Simulation summary

When electron-attachment-induced SiH3 loss from gas-phase SnH(SiH3) giving SnH⁻ is calculated with B2GP-PLYP-D3(BJ)//ωB97X-D3(BJ) (remark: not checked against measurements), the Eth (thermochemical, 0 K) is 1.11 eV.